Calculated properties

compound, space group, method, result
Fe6RhIr, "P4/mmm, no. 123", r2SCAN, absolute value of the spin moment μS at the Rh site (SOC included) 0.98 μB; absolute value of the spin moment μS at the Ir site (SOC included) 0.78 μB; total spin moment M_spin with spin–orbit coupling (SOC) 19.10 μB per formula unit
Rb2NiNp3O12, "R-3m, no. 166", r2SCAN, absolute value of the spin moment μS at the Ni site (SOC included) 1.58 μB; total spin moment M_spin with spin–orbit coupling (SOC) 2.94 μB per formula unit
HgCrAsO6, P312, r²SCAN+U, absolute value of the spin moment μS at the Cr site (SOC included) 1.11 μB; total spin moment M_spin with spin–orbit coupling (SOC) 1.00 μB per formula unit
Hf3Fe2Zn3, "P-62m, no. 189", r2SCAN, absolute value of the spin moment μS at the Hf site (SOC included) 0.17 μB; absolute value of the spin moment μS at the Fe site (SOC included) 2.05 μB; total spin moment M_spin with spin–orbit coupling (SOC) 3.22 μB per formula unit